TiWO₅ in Cc, +2.4% biaxial strain in the (100) plane; DFT (PBE) (remark: doubtful); electron effective mass 1.63 m_0
GeSnO₃ in Amm2; LAK; electron effective mass 0.35 m_0
HfGeSi₂O₈ in Pmmm, at 5 GPa; r2SCAN meta-GGA; electron effective mass 0.53 m_0
Al₇P₄As₂Sb in P1, on the lattice of Ga7P4As2Sb; PBE+D3(BJ) (remark: doubtful); electron effective mass 0.33 m_0